Calculated properties

In3Al3As5Sb (Cm) | LDA | computed energy gap between occupied and unoccupied states: 0.125 eV
Ge3Si (R3m), Sb substituting for Ge (next to 4 Ge), 1 in 48 | PBE | computed energy gap between occupied and unoccupied states: 0.000 eV
Sn4S5Se3 (No. 8), neutral V_{Se} defect (site 2 of 2), 24-atom supercell | PBEsol | computed energy gap between occupied and unoccupied states: 0.000 eV
tin carbide (SnC) (No. 186), B_{C} defect (site 2 of 2), 25% B doping | PW91 | computed energy gap between occupied and unoccupied states: 0.000 eV
Pb2SSe (No. 166), biaxially strained by +1.5% in the (0001) plane ({111} in cubic notation) | PBEsol | computed energy gap between occupied and unoccupied states: 0.050 eV
Al3Ga2As4Sb (No. 160), Zn_{Al} defect (site 1 of 3), on 1 of 12 sublattice sites | PBE+D3(BJ) | computed energy gap between occupied and unoccupied states: 0.000 eV
Ge7Si (P3m1), neutral Ge vacancy (site 3 of 7), 32-atom cell | HSE06 (remark: doubtful: the moment doesn't fit the electron count, so bands are partly filled on this k-mesh) | computed energy gap between occupied and unoccupied states: 0.000 eV | total spin magnetic moment of the cell: 1 Bohr magnetons | maximum spin magnetic moment on a single atom: 0.192 Bohr magnetons
Hg3Cd3Se2Te4 (No. 156), neutral V_{Hg} defect (site 3 of 3), 36-atom supercell | PBEsol | computed energy gap between occupied and unoccupied states: 0.000 eV
silicon dioxide (SiO2) (No. 140), neutral Si_{i} defect, 24-atom supercell | PBE0@PBE | computed energy gap between occupied and unoccupied states: 3.986 eV
RuGe (No. 221), neutral Ru_{Ge} defect, 32-atom supercell | HSE06 | computed energy gap between occupied and unoccupied states: 0.000 eV
Mo4Se3S5 (No. 8), neutral V_{Mo} defect (site 1 of 4), 24-atom supercell | GFN1-xTB (tight binding) (remark: doubtful: it relaxed to a cell whose proportions differ from the given one's by over 8%) | computed energy gap between occupied and unoccupied states: 0.000 eV
AlGa3P3As (No. 160), neutral V_{P} defect (site 3 of 3), 32-atom supercell | PBEsol | computed energy gap between occupied and unoccupied states: 0.000 eV
GaAlIn2O6 (No. 146), Pb_{Al} defect, on 1 of 4 sublattice sites | r2SCAN+D3(BJ) | computed energy gap between occupied and unoccupied states: 0.000 eV
Mo2Se3Te (No. 156), In_{Mo} defect (next to 3 Se and 3 Te), on 1 of 8 sublattice sites | HSE06 (remark: doubtful: the step to a band edge, which was taken from another method's bands, may not hold here) | computed energy gap between occupied and unoccupied states: 0.000 eV
γ-GaSe (R3m), neutral Se interstitial, under +2% of biaxial strain in the (0001) plane, 64-atom cell | LDA | computed energy gap between occupied and unoccupied states: 0.098 eV
BiSb3SeTe5 (No. 8), As_{Te} defect (site 1 of 5), on 1 of 15 sublattice sites | LDA | computed energy gap between occupied and unoccupied states: 0.000 eV
wurtzite indium(III) nitride (No. 186), Pb_{In} defect, 12.5% Pb doping | PBE | computed energy gap between occupied and unoccupied states: 0.000 eV
MoSe2, neutral Mo-on-Se antisite in a sheet, under -1% of biaxial strain in its plane, 36-atom cell | HSE06@PBE | computed energy gap between occupied and unoccupied states: 1.295 eV | total spin magnetic moment of the cell: 2 Bohr magnetons | maximum spin magnetic moment on a single atom: 1.489 Bohr magnetons
Ga3In2As5 (No. 8), Ge_{In} defect (site 1 of 2), 16.7% Ge doping | LDA | computed energy gap between occupied and unoccupied states: 0.000 eV
Sc3In4GaBAl3N12 (P3), neutral In vacancy (site 3 of 4), 24-atom cell | PBEsol0 | computed energy gap between occupied and unoccupied states: 1.846 eV | total spin magnetic moment of the cell: 3 Bohr magnetons | maximum spin magnetic moment on a single atom: 0.652 Bohr magnetons
SnGeSi4 (No. 4), neutral V_{Sn} defect, 24-atom supercell | LDA (remark: doubtful: it relaxed to a cell whose proportions differ from the given one's by over 8%) | computed energy gap between occupied and unoccupied states: 0.000 eV
Al2GaN3 (No. 156), Hg_{Al} defect (site 3 of 4), on 1 of 16 sublattice sites | PBEsol | computed energy gap between occupied and unoccupied states: 0.000 eV
SnC3O8 (No. 5), Al_{C} defect (site 1 of 2), on 1 of 6 sublattice sites | HSE06@PBE | computed energy gap between occupied and unoccupied states: 1.309 eV | total spin magnetic moment of the cell: 1 Bohr magnetons | maximum spin magnetic moment on a single atom: 0.241 Bohr magnetons
Ge2BiSbS5 (R3m) | HSEsol | computed energy gap between occupied and unoccupied states: 0.043 eV
2H-molybdenum ditelluride, neutral V_{Mo} defect, 24-atom supercell | rVV10 | computed energy gap between occupied and unoccupied states: 0.000 eV
zirconium silicon sulfide (ZrSiS) (No. 129), Hf_{Zr} defect, biaxial ε∥ = -2.4% on (001), doping level 1/8 | PBEsol | computed energy gap between occupied and unoccupied states: 0.000 eV
MoWS2Te2 (No. 156), Bi_{W} defect, on 1 of 4 sublattice sites | revTPSS | computed energy gap between occupied and unoccupied states: 0.000 eV
Sn2Si3Ge5 (No. 44), P_{Ge} defect (next to 4 Si), 10% P doping | AM05 | computed energy gap between occupied and unoccupied states: 0.000 eV
wurtzite cadmium sulphide (No. 186), Au_{Cd} defect, biaxial ε∥ = -0.8% on (0001), doping level 1/18 | PBE0 | computed energy gap between occupied and unoccupied states: 1.262 eV | total spin magnetic moment of the cell: 1 Bohr magnetons | maximum spin magnetic moment on a single atom: 0.284 Bohr magnetons
LiNbO3-type lithium tantalate, Hf_{Ta} defect, 12.5% Hf doping | PBE0 | computed energy gap between occupied and unoccupied states: 0.000 eV | total spin magnetic moment of the cell: 1 Bohr magnetons | maximum spin magnetic moment on a single atom: 0.151 Bohr magnetons
Ga2TeSe (No. 160), As_{Se} defect, doped with 14.3% arsenic, biaxially strained by -0.5% in the ordered crystal's own (0001) plane | LDA | computed energy gap between occupied and unoccupied states: 0.000 eV
B20 cobalt monosilicide, Fe_{Co} defect, 25% Fe doping | PBE | computed energy gap between occupied and unoccupied states: 0.000 eV